Calculated properties

At the transition-state theory on rev-vdW-DF2//r2SCAN+rVV10 level, the reaction [C4H9S]* + HfCl4 → Cl* + [C4H9S]HfCl3 at a full inhibitor layer of butanethiol (bound by BuSH → C4H9S* + ½ H2; 5.6 per nm²) on bare (110) face of copper (supercell area 1.08 nm², p_gas = 10 Pa) (remark: not checked against measurements; from a constrained structure, not a true saddle; the top may be a constrained point on the way into the layer; with estimated vibrations) shows a log10 of the net rate per site in s⁻¹, ignoring competing reactions (150 °C) of -20.8, a log10 of the net rate per site in s⁻¹, ignoring competing reactions (250 °C) of -16.9 and a log10 of the net rate per site in s⁻¹, ignoring competing reactions (350 °C) of -14.3. At the transition-state theory on rev-vdW-DF2//r2SCAN+rVV10 level, the reaction SiH3(NSi2H6) → SiH2(NSi2H6)* + H* at a full inhibitor layer of butanethiol (bound by BuSH → C4H9S* + ½ H2; 5.6 per nm²), less one molecule per cell, on bare TiN(100) (1.78 nm² cell, gas at 10 Pa) (remark: not checked against measurements; assumes that the H is carried off; its electronic state is in doubt; the reference layer relaxed to a lower form; with estimated vibrations) shows a log10 of the net rate per site in s⁻¹, ignoring competing reactions (150 °C) of -18.3, a log10 of the net rate per site in s⁻¹, ignoring competing reactions (250 °C) of -15.5 and a log10 of the net rate per site in s⁻¹, ignoring competing reactions (350 °C) of -13.5. According to transition-state theory on r2SCAN+rVV10, the reaction Ru(dmpd)* + H2 → RuH(dmpd)* + H* (with that H on an atom that held the fragment) on amorphous Si3N4 with 4.3 NH2 and 4.3 NH per nm², carrying the product of N-H* + Ru(dmpd)2 → N-Ru(dmpd)* + Hdmpd (1.16 nm² cell, gas at 10 Pa) (remark: not checked against measurements; its edge-sharing tetrahedra may be unusually reactive; one patch of a glass that a learned potential made; the precursor's own reaction is doubtful; the product can fall back, so it assumes a further step that takes 1 s; the slab has a lower form) has a log10 of the net rate per site in s⁻¹, ignoring competing reactions (150 °C) of -8.7, a log10 of the net rate per site in s⁻¹, ignoring competing reactions (250 °C) of -9.1, a log10 of the net rate per site in s⁻¹, ignoring competing reactions (350 °C) of -9.4 and a log10 of the net rate per site in s⁻¹, ignoring competing reactions (450 °C) of -9.6. According to transition-state theory on r2SCAN+rVV10, the reaction MoCl5 → MoCl4* + Cl* at a full inhibitor layer of butanethiol (bound by BuSH → C4H9S* + ½ H2; 5.3 per nm²) on tungsten (110) surface with an ordered (2×1) oxygen adlayer in three-fold hollows at half-monolayer coverage (supercell area 1.70 nm², p_gas = 10 Pa) (remark: not checked against measurements; a higher saddle may lie on the way; a product has no bond to the surface, and might desorb; an inhibitor lifts off the surface, over an unknown barrier; an unconfirmed saddle; each molecule is taken to wait as the bound ion; includes a rearrangement of the surface; the adsorbed precursor is ionized, so this holds only at about one per cell; the inhibitors move aside, over an unknown barrier; the product can fall back, so it assumes a further step that takes 1 s; with estimated vibrations) has a log10 of the net rate per site in s⁻¹, ignoring competing reactions (250 °C) of -8.6, a log10 of the net rate per site in s⁻¹, ignoring competing reactions (400 °C) of -8.3 and a log10 of the net rate per site in s⁻¹, ignoring competing reactions (550 °C) of -9.3.